Compound; Symmetry; Method; Remark; Formation energy [eV per atom]
CaMgN₁₂; No. 22; WC; -; -0.17
Nb2VWC3; R3m; PBEsol; -; -0.39
AgZnHgGaS₂Se₂; No. 8; HSE06; -; -0.53
NbW2Mo; Immm; r²SCAN+SOC; -; -0.07
Sc₂Ru₃In; No. 65; MS-B86bl; doubtful: it includes the strain energy of another functional's geometry; -0.33
SnAsSe₃; No. 186; rev-vdW-DF2; -; -0.23
La3Pt4Ge2; C2/m; PET-OMat-S (machine-learned potential); -; -1.08
Ba₂WO₅; No. 62; HSE06; -; -2.74